Simulation summary

YZn (space group Pnma); DFT-r2SCAN; Zn–Zn nearest-neighbor distance 2.79 angstrom; shortest Y–Zn distance 3.01 angstrom
PbCd2MnO6 (space group P21/c); r2SCAN+U; shortest Mn–O distance 1.91 angstrom; shortest Pb–O distance 2.15 angstrom; shortest Cd–O distance 2.25 angstrom
LiAg3HfS4 (space group P-43m); DFT-r2SCAN; shortest Hf–S distance 2.44 angstrom; shortest Ag–S distance 2.55 angstrom; shortest Li–S distance 2.77 angstrom
La3In5S12 (space group Ia-3d); r2SCAN+rVV10; shortest In–S distance 2.45 angstrom; shortest La–S distance 3.03 angstrom